{"formula": "NASICON-type Zr2Na4Ge3O12", "xc": "DFT (r2SCAN)", "bulk modulus K [GPa]": 94}
{"formula": "Sn3Pd2Mg4", "sg": "C2/m", "xc": "DFT (r2SCAN)", "remark": "metallic, and in good metals electrons carry most of the heat", "bulk modulus divided by modulus of rigidity": 2.85, "longitudinal sound velocity v_L [km/s]": 4.12, "transverse sound velocity [km/s]": 2.01, "Debye sound velocity v_D [km/s]": 2.26, "Debye temperature (Θ_D) [K]": 246, "theoretical minimum κ_L [W/m-K]": 0.60}
{"formula": "Ga9Ru5Sr2", "sg": "I4/mmm", "xc": "DFT (r2SCAN)", "closest Ru–Ga contact distance [Å]": 2.42, "nearest-neighbour spacing d(Ga–Ga) [Å]": 2.58, "closest Sr–Ga contact distance [Å]": 3.06}
{"formula": "Ga2Rh3La", "sg": "P6/mmm", "xc": "DFT (r2SCAN)", "unscreened intraband plasma energy [eV]": 5.34, "smallest principal Drude plasma energy ħω_p [eV]": 3.39, "ħω of the lowest plasmon [eV]": 7.40, "Q_LSP (−ε′/ε″) at 633 nm": 0.03, "solar absorptivity of the opaque material [%]": 38, "luminous transmittance of a 10 nm thick film [%]": 26}